ε-Hf3N2, dilute limit of Ta doping by r²SCAN → tantalum heat of solution 0.29 eV, enthalpy of solution of Ta at saturation 0.29 eV, V(cell with one Ta solute) − V(pristine cell) -3.5 Å^3
Co3Pd [No. 194], dilute limit of Ta doping by r²SCAN → tantalum heat of solution -0.16 eV, enthalpy of solution of Ta at saturation 2.50 eV, V(cell with one Ta solute) − V(pristine cell) 7.1 Å^3
HfZr3C4 [No. 221], dilute limit of Ta doping by r²SCAN → tantalum heat of solution -1.82 eV, enthalpy of solution of Ta at saturation -0.09 eV, V(cell with one Ta solute) − V(pristine cell) -4.7 Å^3
V2Mo2C3 [No. 12], dilute limit of Ta doping by r²SCAN → tantalum heat of solution -1.01 eV, enthalpy of solution of Ta at saturation 0.14 eV, V(cell with one Ta solute) − V(pristine cell) 1.3 Å^3
Ti8C2N [No. 12], dilute limit of Ta doping by r²SCAN → tantalum heat of solution -0.25 eV, enthalpy of solution of Ta at saturation -0.25 eV, V(cell with one Ta solute) − V(pristine cell) 0.3 Å^3
Co7Pt [No. 225], dilute limit of Ta doping by r²SCAN → tantalum heat of solution -0.16 eV, enthalpy of solution of Ta at saturation 1.51 eV, V(cell with one Ta solute) − V(pristine cell) 5.9 Å^3
Fe2CoSn [No. 216], dilute limit of Ta doping by r²SCAN → tantalum heat of solution -0.78 eV, enthalpy of solution of Ta at saturation -0.47 eV, V(cell with one Ta solute) − V(pristine cell) -2.2 Å^3
Fe5Ir4 [No. 139], dilute limit of Ta doping by r²SCAN → tantalum heat of solution -1.03 eV, enthalpy of solution of Ta at saturation 1.15 eV, V(cell with one Ta solute) − V(pristine cell) 6.0 Å^3
V2B3 [No. 63], dilute limit of Ta doping by r²SCAN → tantalum heat of solution -1.14 eV, enthalpy of solution of Ta at saturation 0.32 eV, V(cell with one Ta solute) − V(pristine cell) 4.7 Å^3
Hf3TiN [No. 12], dilute limit of Ta doping by r²SCAN → tantalum heat of solution 0.15 eV, enthalpy of solution of Ta at saturation 0.15 eV, V(cell with one Ta solute) − V(pristine cell) 0.3 Å^3
AlB2-type TiB2 [No. 191], dilute limit of Ta doping by r²SCAN → tantalum heat of solution -2.52 eV, enthalpy of solution of Ta at saturation -0.15 eV, V(cell with one Ta solute) − V(pristine cell) 1.8 Å^3
Hf2Zr2N3 [C2/m], dilute Ta solute by r²SCAN → tantalum heat of solution 0.86 eV, enthalpy of solution of Ta at saturation 0.86 eV, V(cell with one Ta solute) − V(pristine cell) -3.1 Å^3